| crystal | space group | system | method | remark | result |
|---|---|---|---|---|---|
| Ba2CoB2O6 | R-3m | +2.4% biaxial strain in the (0001) plane | mBEEF | - | net moment 0.27 μB per atom |
| Pt6NiBi | P4/mmm | - | DFT-HSE06 | doubtful: the run may have ended in a false, metastable or unconverged electronic or spin state | lowest optical phonon at the zone centre (negative if imaginary) -163.2 cm⁻¹ |
| Pt4Cd3Al | I4/mmm | - | DFT (LDA) | - | density of states within about 0.2 eV of the Fermi level 0.214 states/eV per atom |
| NbCu3 | Fm-3m | - | MACE-MPA-0 (machine-learned potential) | - | bulk modulus 175 GPa |
| AsSeF | P6_3mc | - | WC | - | volume 19.4 Å³ per atom |
| CaMnF6 | R-3 | - | DFT-r2SCAN | - | shear modulus (Hill average) 18.39 GPa; Young's modulus (Hill average) 42.28 GPa; elastic constant C11 40.66 GPa; elastic constant C12 -4.38 GPa; elastic constant C13 17.83 GPa; elastic constant C33 54.80 GPa |
| Pd3IrTe6 | Cm | - | DFT-HSE06 | - | density of states within about 0.2 eV of the Fermi level 0.272 states/eV per atom |
| SrCaPb2Te4 | Imma | - | TM | doubtful: it includes the strain energy of another functional's geometry | energy of formation -1.04 eV per atom |
| DyPtSb | I-4m2 | - | rMS-RPBEl | - | density of states within about 0.4 eV of the Fermi level 1.343 states/eV per atom; largest spin moment on one atom 4.648 μB |
| Zr3AlN | Cmcm | +1% uniaxial strain along [010] | DFT-r2SCAN | - | calculated band gap 0.00 eV |
| Li3NbSeTe3 | R3m | - | DFT-PBEsol | - | energy of formation -0.69 eV per atom |
| RbMgInTe2 | Cmme | - | DFT-HSE06 | doubtful: it includes the strain energy of another functional's geometry | energy of formation -0.73 eV per atom |
| HfCrRuAl | F-43m | +1.6% biaxial strain in the (111) plane | r2SCAN+SOC | - | largest spin moment on one atom 3.276 μB; largest orbital moment on one atom, in size 0.032 μB |
| KGdTe2 | R-3m | +1.5% uniaxial strain along [1-100] | DFT-HSE06 | - | largest spin moment on one atom 6.884 μB |
| Cd5Be2Se2Te5 | R3m | - | DFT-r2SCAN | - | mean electron mass 0.14 electron masses |
| Ba2BiPO2Te3 | Cm | - | MACE-MPA-0 (machine-learned potential) | - | energy of formation -1.41 eV per atom |